DFT results

Compound & Symmetry & System & Functional & Remark & Energy of formation [eV/atom] & observed \\
\hline
In4GaB3Al2Sb10 & C2 & - & DFT (LDA) & doubtful: it includes the strain energy of another functional's geometry & 0.16 & - \\
SrAgSeF & P4/nmm & - & SevenNet-0 (machine-learned potential) & - & -2.03 & - \\
Na2ReI6 & R-3 & sheet, 1 layer & DFT (LDA) & doubtful: it includes the strain energy of another functional's geometry & -0.76 & - \\
GaO3Sc & R32 & - & MACE-MPA-0 (machine-learned potential) & - & -2.79 & - \\
ordered YSc0.5Al0.5N2 & I4/mmm & - & DFT-PBE & - & -1.37 & - \\
ordered In0.8Ga0.2As0.8Sb0.2 & R3m & - & DFT-PBEsol & - & -0.18 & - \\
CeTe3 & Cmcm & - & PET-OMat-S (machine-learned potential) & doubtful: it includes the strain energy of another functional's geometry & -0.96 & - \\
BiO2SSc & Cmcm & - & DFT-PBEsol & - & -1.98 & - \\
half-Heusler AuScSn & - & - & DFT (r2SCAN) & - & -0.87 & - \\
γ′-Co3Ta & - & - & DFT-PBE & doubtful: it includes the strain energy of another functional's geometry & -0.18 & - \\
C-type O3Y2 & - & - & SevenNet-l3i5+D3(BJ) (machine-learned potential) & - & -3.63 & formation enthalpy = -1900 kJ/mol (298 K) \\
Cd2Hg2MgO6Zn & Cm & - & DFT (r2SCAN) & doubtful: it includes the strain energy of another functional's geometry & -1.20 & - \\
monoclinic HfO2 & P2_1/c & - & DFT-PBEsol & - & -3.67 & formation enthalpy = -3.845 eV/atom (monoclinic, 298 K) \\
Ta3CN2 & Ama2 & - & PET-OMat-S (machine-learned potential) & - & -0.90 & - \\
CoFeNi2 & Pmm2 & - & PET-OMat-S (machine-learned potential) & - & -0.02 & - \\
1T'-MoTe2 & - & ultrathin sheet, 1 monolayer & PET-MAD-S 1.6 (machine-learned potential) & doubtful: it includes the strain energy of another functional's geometry & -0.27 & - \\
Co2Fe3Ni & Cmmm & - & MACE-MPA-0 (machine-learned potential) & doubtful: it relaxed to a cell whose proportions differ from the given one's by over 8% & -0.01 & - \\
Rb2O & R-3m & - & DFT (r2SCAN) & doubtful: it includes the strain energy of another functional's geometry & -1.04 & Rb2O (Fm-3m): formation enthalpy = -78.9 kcal/mol (marked doubtful in source) \\
O3Sc2 & R-3c & - & DFT-PBE & - & -3.51 & O3Sc2 (Ia-3): formation enthalpy = -455.4 kcal/mol (298 K) \\
Ge2SeTe & P21/m & - & rev-vdW-DF2 & - & -0.15 & - \\
ordered NiGe0.5Si0.5 & P2_1/m & - & DFT (LDA) & - & -0.42 & - \\
Cl2NbS2 & C2/m & ultrathin sheet, 1 monolayer & PBE+D3(BJ) & - & -1.12 & - \\
Al2NiZn & P2_1/m & - & DFT-PBE & - & -0.24 & - \\
Pb2SeSnTe2 & Imm2 & - & PET-OMat-S (machine-learned potential) & - & -0.41 & - \\